Task: estimate the rVV10 result for hexagonal HfB2.
Answer: enthalpy of formation -0.9 eV/atom
As measured, HfB2 (P6/mmm) has a formation enthalpy of -1.1607 eV/atom (AlB2 type, 298 K).

Task: estimate the r2SCAN, corrected for spin-orbit coupling result for Pb7Bi4Se13 (space group C2/m).
Answer: enthalpy of formation -0.5 eV/atom

Task: estimate the revPBE+D3 result for ferroelectric Sn2P2S6.
Answer: enthalpy of formation -0.4 eV/atom

Q: What does r2SCAN+D3 give for orthorhombic ZnGeN2 (space group Pna21)?
A: The enthalpy of formation is -0.4 eV/atom.